fluorite-type NiSi<sub>2</sub>, point defect Pt<sub>Ni</sub>
functional: r2SCAN
remark: not checked against measurements
relaxation volume: 9.6 Å³
slope of the formation energy with tensile biaxial strain in the (001) plane: -60 meV/%
slope of the formation energy with tensile strain under uniaxial stress along [100]: -18 meV/%

hcp Co [P63/mmc], Ag on Co's site
functional: RPBE
remark: this method missed its lab check
relaxation volume: 7.2 Å³
slope of the formation energy with tensile biaxial strain in the (001) plane: -130 meV/%
slope of the formation energy with tensile strain under uniaxial stress along [100]: -37 meV/%

Ir, point defect Mo<sub>Ir</sub>
functional: PBEsol
remark: this method missed its lab check
relaxation volume: 0.8 Å³
slope of the formation energy with tensile biaxial strain in the (111) plane: -30 meV/%
slope of the formation energy with tensile strain under uniaxial stress along [100]: -9 meV/%

As1 Ga1, point defect O<sub>As</sub>, lowest formation energy configuration for each q
functional: HSE06
relaxation volume (charge +1, Fermi level at the valence band top): -13.5 Å³
relaxation volume (charge +1, Fermi level at the conduction band bottom): 5.4 Å³
slope of the formation energy with tensile biaxial strain in the (001) plane (charge +1, Fermi level at the valence band top): 70 meV/%
slope of the formation energy with tensile strain under uniaxial stress along [110] (charge +1, Fermi level at the valence band top, minimum over orientations): -4 meV/%
slope of the formation energy with tensile strain under uniaxial stress along [110] (charge +1, Fermi level at the valence band top, maximum over orientations): 73 meV/%